Calculated properties

At the MACE-MPA-0 (machine-learned potential) level, Au_Mg in trirutile MgBi2O6 (1 out of 4) shows a substitutional energy of 5.66 eV.
At the r²SCAN+SOC level, Al substituting for Ti in MoSi2-type Ti2Pd in I4/mmm (1 in 18) shows a substitutional energy of -0.44 eV.
According to HSE06, S substituting for N (site 3 of 6) in Zr2TiNb3N6 in P3m1 (1 in 24) (remark: doubtful: it includes the strain energy of another functional's geometry) has a substitutional energy of 2.94 eV.
At the r²SCAN level, Al substituting for Mg (site 2 of 3) in Ba2Mg4GaSn3 in C222 (1 in 12) shows a substitutional energy of 0.27 eV.
At the r²SCAN level, Ag substituting for Au in BaAuCu in P-6m2 (1 in 8) shows a substitutional energy of 1.03 eV.
At the WC level, Sb substituting for Ge (next to 4 Si) in SiGe in P-4m2 (1 in 32) (remark: doubtful: it includes the strain energy of another functional's geometry) shows a substitutional energy of 0.78 eV.
According to PBEsol, Pd substituting for V in D022 VAl3 in I4/mmm (1 in 9) has a substitutional energy of -0.07 eV.
According to PBEsol, Hg_Zn in Cd2ZnWO6 in P21/c, monoclinic (1 out of 4) has a substitutional energy of 3.02 eV.
According to LDA, Cl_Se (6-fold site) in Sb2Se2Te in R3m, rhombohedral (1 out of 14) (remark: doubtful: it includes the strain energy of another functional's geometry) has a substitutional energy of -0.25 eV.
At the r²SCAN+SOC level, Cd_Sn in Y3RhPd2Sn3 in P31m, trigonal (1 out of 9) (remark: doubtful: it includes the strain energy of another functional's geometry) shows a substitutional energy of 0.88 eV.
At the r²SCAN+rVV10 level, Zr_Mn in D019 Mn3Ga (1 out of 18) (remark: not the ground state; doubtful: it includes the strain energy of another functional's geometry) shows a substitutional energy of 0.96 eV.
At the MACE-MPA-0 (machine-learned potential) level, Ag_Cd (site 3 of 3) in Rb2Cd5As4 in Cmcm, orthorhombic (1 out of 20) shows a substitutional energy of 0.36 eV.
At the HSE06 level, Mn_Cr in cubic Laves phase TaCr2 (1 out of 16) shows a substitutional energy of 0.89 eV.
According to r²SCAN+rVV10, Si_P in ordered InP0.25As0.75 in Pm, monoclinic (1 out of 4) (remark: doubtful: it includes the strain energy of another functional's geometry) has a substitutional energy of 1.71 eV.
According to MACE-MPA-0 (machine-learned potential), La_Y in MgYSc4 in P4/mmm, tetragonal (1 out of 4) has a substitutional energy of 0.07 eV.
According to WC, Zr_Hf in Hf2Ti2Al3 in Cmmm, orthorhombic (1 out of 8) (remark: doubtful: it includes the strain energy of another functional's geometry) has a substitutional energy of -0.04 eV.